r2SCAN-D4//ωB97X-D3(BJ) predicts that non-resonant production of the Sn⁺/F⁻ ion pair by electron impact on gaseous SnF (remark: not checked against measurements) has a thermodynamic threshold energy at 0 K of 8.95 eV. DFT (r2SCAN) gives a freestanding [0001]-oriented nanowire, 0.99 nm in diameter, of Ru (P6$_3$/mmc) (24 atoms/cell, 300 K, I ∥ wire axis) (remark: not checked against measurements; magnetic here, unlike the bulk, perhaps spuriously; functionals differ widely on its moments) a ballistic Landauer conductance of 6.31 G₀, a Sharvin conductance per unit area of 0.641 ×10¹⁵ S/m², a ballistic G/A as a fraction of the bulk value of 0.382, a bulk-normalized conductivity (CRTA, same τ as bulk) of 0.100 and a max(G$_{up}$, G$_{down}$)/G$_{total}$ in the ballistic limit of 50 %. DFT (r2SCAN) gives a Zn atom (neighbours O at 1.95, 1.96 and 1.97 Å; nearest metal Zn at 2.79 Å; 2.14 Å from the defect) at an O vacancy holding one H (charge 0; as H on metal; the missing O was bonded to 1 In and 2 Zn; nearest metals Zn at 1.8 Å, In at 1.9 Å, Zn at 2.1 Å, Zn at 2.5 Å and Zn at 3.2 Å) in a-InGaZnO$_4$ (low density, 5.24 g/cc) (remark: a learned potential made the glass; this form is never the stable one in HSE06) a local s spin magnetization inside the PAW sphere of 0.008 electrons, an α minus β p-electron population in the atom's PAW sphere of 0.016 electrons and a spin-up minus spin-down d occupation in the atom's PAW sphere of 0.012 electrons. scalar-relativistic r2SCAN gives a free pair of neutral tin and lead atoms (Φ = V/V$_C$, with V$_C$ the bare-nucleus Coulomb repulsion, lowest electronic state found) (remark: not checked against measurements; lacks spin-orbit coupling, which matters here) a screening function at an interatomic distance of 2 Å of 0.000105, a screening function at an interatomic distance of 2.2 Å of -3.89e-06 and a screening function at an interatomic distance of 2.4 Å of -6.55e-05.